Computed values

Task: estimate the DFT-r2SCAN result for AlIrO₃ in Pc (remark: the magnetic order is undecided).
Answer: maximum local magnetic moment 0.17 Bohr magnetons, saturation magnetisation μ_0M_s 0.02 T, modulus of the electron spin polarization P(EF) 0.00 % and energy gain of the FM state over the most stable alternative spin configuration 0.0 meV per magnetic atom

Task: estimate the DFT-r2SCAN result for Zn₃MnVN₄ in P31m (remark: the magnetic order is undecided).
Answer: maximum local magnetic moment 3.79 Bohr magnetons, saturation magnetisation μ_0M_s 0.07 T, modulus of the electron spin polarization P(EF) 100 % and energy gain of the FM state over the most stable alternative spin configuration -149 meV per magnetic atom